DFT results

We ran TM on HfCo2B2 (I4/mmm, #139) and found that its N(E) within ~0.4 eV of EF is 0.420 states/eV per atom.

We ran r2SCAN+SOC on Ta_Nb in Nb2Pt9Au (P4/mmm, #123) (1/8 substitution) and found that its N(E) within ~0.4 eV of EF is 0.470 states/eV per atom.

We ran HISS on Nb3AgHg (Fmm2, #42) and found that its N(E) within ~0.4 eV of EF is 0.397 states/eV per atom and its mixing energy relative to Nb3Ag2 and Nb3Hg2 in the I4/mmm structure is -30.12 meV/atom.

We ran TM on TaFePd14 (P4/mmm, #123) and found that its N(E) within ~0.4 eV of EF is 0.983 states/eV per atom, its spin polarization around the Fermi energy is -11.08 % and its largest local magnetic moment (spin contribution) is 3.298 Bohr magnetons.

We ran TM on neutral V_Al (11-fold site) in HfCoAl5 (P4/mmm, #123) (28-atom simulation cell) and found that its N(E) within ~0.4 eV of EF is 0.358 states/eV per atom.

We ran HSE06 hybrid DFT on a neutral Pt-on-Nb antisite (next to 10 Nb and 4 Pt) in Nb4Pt (Fmmm) (35-atom cell) and found that its N(E) within ~0.4 eV of EF is 0.801 states/eV per atom.

We ran HSE06 hybrid DFT on neutral V_Ta (14-fold site) in Ta4Cr3 (P6/mmm, #191) (28-atom simulation cell) and found that its N(E) within ~0.4 eV of EF is 0.578 states/eV per atom.

We ran HSE06 hybrid DFT on Hf4Mn2Ir4NiPtAl4 (I-42m, #121) and found that its N(E) within ~0.4 eV of EF is 0.208 states/eV per atom and its mixing energy relative to Hf2MnIr2NiAl2 and Hf2MnIr2PtAl2 in the P-4m2 structure is -2.723 meV/atom.

When Ge substituting for In in La6In2NF (Fm-3m) (1 in 8) is calculated with rev-vdW-DF2, the N(E) within ~0.4 eV of EF is 0.673 states/eV per atom.

We ran r2SCAN+SOC on a neutral Pt vacancy in PtAlO4 (I41md) (24-atom cell) and found that its N(E) within ~0.4 eV of EF is 0.615 states/eV per atom.

When Sr2AuIn6 (P-3m1, #164) is calculated with v2-sregTM, the N(E) within ~0.4 eV of EF is 0.518 states/eV per atom.

When Ni4PdGa3 (P4/mmm, #123) is calculated with r2SCAN meta-GGA, the N(E) within ~0.4 eV of EF is 0.420 states/eV per atom.

We ran DFT (PBEsol) on a neutral H interstitial in Ti2NbRuAl4 (Pmmm) (32-atom cell) and found that its N(E) within ~0.4 eV of EF is 0.624 states/eV per atom.

We ran DFT (PBEsol) on MnAl (P4/mmm) and found that its N(E) within ~0.4 eV of EF is 0.595 states/eV per atom, its spin polarization around the Fermi energy is -39.59 % and its largest local magnetic moment (spin contribution) is 2.317 Bohr magnetons. In experiments on MnAl (τ, P4/mmm), the ordered moment is 1.94 μB (for Mn).

We ran DFT (PBEsol) on Ti substituting for Pt in PtTe2 (P-3m1) (16.7% Ti) and found that its N(E) within ~0.4 eV of EF is 0.495 states/eV per atom, its spin polarization around the Fermi energy is 10.88 %, its net μ_spin per cell is 0.465 Bohr magnetons and its largest local magnetic moment (spin contribution) is 0.365 Bohr magnetons.

When neutral V_Au (next to 6 Sb) in Au4GeSb3 (Pm-3m, #221) (32-atom simulation cell) is calculated with HSE03, the N(E) within ~0.4 eV of EF is 0.402 states/eV per atom.

We ran HSE06 hybrid DFT on Zn_In in Ba3InO (R-3m, #166) (1/7 substitution) (remark: doubtful: the average over energy may be far from the value at the Fermi level itself, and can even change the other way) and found that its N(E) within ~0.4 eV of EF is 0.669 states/eV per atom.

When AgInSn (F-43m) is calculated with r2SCAN meta-GGA (remark: doubtful), the N(E) within ~0.4 eV of EF is 0.321 states/eV per atom.

We ran r2SCAN+D3(BJ) on YZr5Ti6Ir6 (P-1, #2) (close dopant pair) and found that its N(E) within ~0.4 eV of EF is 0.736 states/eV per atom.

When a neutral In vacancy in Sc2VInN (P4/mmm) (30-atom cell) is calculated with DFT-LDA, the N(E) within ~0.4 eV of EF is 0.761 states/eV per atom, the spin polarization around the Fermi energy is -11.22 %, the net μ_spin per cell is 7.824 Bohr magnetons and the largest local magnetic moment (spin contribution) is 1.353 Bohr magnetons.

When CaScSe2 (P4/nmm, #129) is calculated with DFT (PBEsol), the N(E) within ~0.4 eV of EF is 0.386 states/eV per atom.

When neutral Y_Ni in YNi2GeP (I4mm, #107) (25-atom simulation cell) is calculated with DFT (PBEsol), the N(E) within ~0.4 eV of EF is 0.401 states/eV per atom.

We ran r2SCAN meta-GGA on S_Te (site 1 of 2) in Y8GeAs3Te4 (R-3m, #166) (1/8 substitution) and found that its N(E) within ~0.4 eV of EF is 0.317 states/eV per atom.

When Sn_Zn in Mg6IrZn (I4/mmm, #139) (1/9 substitution) is calculated with HSE06 hybrid DFT, the N(E) within ~0.4 eV of EF is 0.264 states/eV per atom.